{"compound": "amorphous InGaZnO4 of low density (5.24 g/cm³)", "system": "O atom (of a hydroxyl; neighbours Zn at 1.96 Å (which has 3 O), Zn at 2.16 Å (5 O), In at 2.22 Å (3 O); H at 0.984 Å; 0.98 Å from the defect) at interstitial H (charge -1; as a hydroxyl; nearest metals Zn at 2.3 Å, Zn at 2.6 Å, In at 2.9 Å, In at 3.0 Å and In at 3.3 Å)", "method": "HSE06 ΔSCF on r2SCAN geometries", "remark": "a learned potential made the glass; metals trap two of the electrons, and in HSE06 such forms are almost never as stable as charge +1; without the cell's charged background, about 0.2 eV higher per unit of positive charge", "O 1s core-level binding energy shift relative to the O average in the defect-free film [eV]": 1.57}
{"compound": "dissociation of adsorbed RuH₂(PF₃)₂ into adsorbed RuH₂(PF₃) and PF₃ on the Al-terminated RuAl(100) surface", "method": "RPBE//rev-vdW-DF2", "barrier height from the adsorbed reactant to the transition state [eV]": 1.51}
{"compound": "a-HfO₂ with a surface OH coverage of 6.7 per nm²", "system": "tricarbonyl(trimethylenemethane)ruthenium adsorbed, 1.19 nm² surface unit cell", "method": "ωB97M-V//r2SCAN+rVV10", "remark": "not checked against measurements; one patch of a glass that a learned potential made", "adsorption energy for molecular (undissociated) adsorption, negative if favourable [eV]": -0.93}
{"compound": "4H-SiC", "space_group": "P6₃mc", "system": "ruthenium interstitial migration, path: the lowest for long-range travel within one plane, charge +2", "method": "DFT (r2SCAN)", "remark": "a rival form or path lies close; not checked against measurements", "lowest principal value of the elastic dipole difference, saddle point minus orientation-averaged ground state (positive = expansive) [eV]": -1.7, "ΔP2 (ΔP1 ≤ ΔP2 ≤ ΔP3), principal values of the saddle-point elastic dipole minus the orientation-averaged ground-state dipole, positive = expansive [eV]": 8.3, "maximum eigenvalue of the elastic dipole difference P_saddle − ⟨Pgs⟩, with ⟨ ⟩ the average over orientations (positive = expansive) [eV]": 17.8}
{"compound": "Ti(OiPr)4 adsorbed on Si0.5Ge0.5(100)-(2×1), with one H on each dimer atom", "system": "intact molecule, surface coverage 0.41 nm^-2", "method": "HSE06-D3//r2SCAN+rVV10", "remark": "not checked against measurements; one random arrangement of the alloy", "adsorption energy, defined as E(adsorbate/surface) − E(surface) − E(free adsorbate) [eV]": -0.95}
{"compound": "gaseous bis(cyclopentadienyl)dimethylhafnium (HfCp2Me2)", "system": "C atom (bonded to 3 H and Hf; one of 2 alike), molecule in vacuo", "method": "PBEsol ΔSCF on r2SCAN+rVV10 geometries", "remark": "its lab check passed, but lacked some of these elements", "C 1s XPS binding energy on the vacuum scale with single-line experimental calibration [eV]": 288.56, "C 1s CLS relative to C coordinated to 4 H in an isolated CH₄ molecule [eV]": -2.28}
{"compound": "β-Si₃N₄(0001) with surface densities of 6.0 nm⁻² for NH₂ and 6.0 nm⁻² for NH", "system": "band of the bend of NH bonded to two Si (the highest in wavenumber of 3 such; one mode per cell) at the reacting site after the step Mo(CO)6 → Mo(CO)5* + CO, 1.5 nm² supercell", "method": "rev-vdW-DF2", "remark": "not checked against measurements; the product may have lower forms", "out-of-plane IR intensity per cell [km/mol]": 8.8}
{"compound": "As + Hg system (two neutral atoms in free space)", "system": "lowest unrestricted SCF solution located", "method": "scalar-relativistic Hartree-Fock", "remark": "unlike r2SCAN's", "N↑ − N↓ at 0.35 Å separation": 5, "N↑ − N↓ at 2 Å separation": 3}
{"compound": "gaseous SiI3N(C(CH3)(NCH(CH3)2))(CH(CH3)2)", "system": "10 Pa in 100 Pa of N2", "method": "unimolecular rate theory on ωB97M(2)//PBE0-D3(BJ)", "remark": "the same calculation in ωB97M-V missed its lab check on main-group rates; faster routes may be missing", "log10 of the upper-bound overall first-order rate of one-step unimolecular decomposition in s⁻¹ at 100 °C": -17.2, "log10 of the upper-bound overall first-order rate of one-step unimolecular decomposition in s⁻¹ at 200 °C": -10.6, "log10 of the upper-bound overall first-order rate of one-step unimolecular decomposition in s⁻¹ at 300 °C": -6.0, "log10 of the upper-bound overall first-order rate of one-step unimolecular decomposition in s⁻¹ at 400 °C": -2.7, "T at which k_uni,max = 0.01 s⁻¹ (upper bound, all one-step unimolecular decomposition channels) [°C]": 425}
{"compound": "amorphous 2:1:3 indium-gallium-zinc oxide", "system": "In atom (neighbours O at 2.05, 2.10, 2.17, 2.18 and 2.20 Å; nearest metal Zn at 3.00 Å; 3.73 Å from the defect) at interstitial H (charge +1; as a hydroxyl; nearest metals Zn at 2.3 Å, Zn at 2.3 Å, Zn at 2.7 Å, Zn at 2.7 Å and Ga at 2.8 Å)", "method": "DFT (r2SCAN)", "remark": "not checked against measurements; a learned potential made the glass; without the cell's charged background, about 0.2 eV higher per unit of positive charge; with the core hole its sign may differ", "In 1s BE shift (initial state only) vs. mean In BE of the defect-free film [eV]": -0.03, "defect-induced initial-state shift in the In 1s binding energy of the same atom [eV]": 0.65}
{"compound": "wurtzite ZnO with Si on 4.17% of the cation sites and compensating vacancies on 4.17% of the cation sites", "system": "stress-free, one quasi-random Zn44Si2O48 cell", "method": "DFT (LDA)", "remark": "not checked against measurements", "thickness-mode electromechanical coupling coefficient kt² [%]": 7.3}
{"compound": "Ba + Au system (two neutral atoms in free space)", "system": "collision: head-on, energy: CM frame, electronic state: lowest found", "method": "scalar-relativistic MP2", "remark": "not checked against measurements", "classical turning point at 1000 eV [angstrom]": 0.781, "classical turning point at 3000 eV [angstrom]": 0.575}
{"compound": "gaseous SnCl2⁺", "system": "doublet, cation of: tin dichloride", "method": "ωB97X-D3(BJ)", "Hirshfeld charge on Sn [e]": 0.92, "Hirshfeld (stockholder) charge of each Cl atom [e]": 0.04, "Hirshfeld spin on Sn": 0.53, "Hirshfeld spin density on each chlorine atom": 0.24}
{"compound": "individual N₂ molecule on an unsupported, one-atom-thick h-BN membrane perforated by removing one six-atom ring, with each of the 6 rim atoms bonded to one hydrogen atom", "method": "HSE06-D3(BJ) on r2SCAN+rVV10 geometries", "remark": "r2SCAN+rVV10 missed its lab check on the few such cases measured", "adsorption energy E_ads in the physisorbed state (negative when bound) [eV]": -0.099}
{"compound": "an isolated pair of neutral Fe and Ge atoms", "system": "lowest electronic state found, relative to the separate atoms", "method": "scalar-relativistic LDA", "remark": "not checked against measurements", "pair interaction energy at an interatomic distance of 0.25 Å [eV]": 8723.1, "pair interaction energy at an interatomic distance of 0.3 Å [eV]": 5670.9, "pair interaction energy at an interatomic distance of 0.35 Å [eV]": 3896.8, "pair interaction energy at an interatomic distance of 0.4 Å [eV]": 2633.4, "pair interaction energy at an interatomic distance of 0.45 Å [eV]": 1815.2, "pair interaction energy at an interatomic distance of 0.5 Å [eV]": 1289.0}
{"compound": "gaseous CrO2F", "system": "name: fluorodioxochromium", "method": "ωB97M-V//ωB97X-D3(BJ)", "Cr 3d contribution to the orbital occupied by the extra electron at the optimized anion geometry [%]": 54, "O 2p contribution to the orbital occupied by the extra electron at the optimized anion geometry [%]": 32, "F 2p contribution to the orbital occupied by the extra electron at the optimized anion geometry [%]": 7, "fraction of the relaxed anion's excess-electron orbital outside the occupied free-atom shells [%]": 6, "RMS radius of the excess-electron orbital in the relaxed anion [angstrom]": 1.3}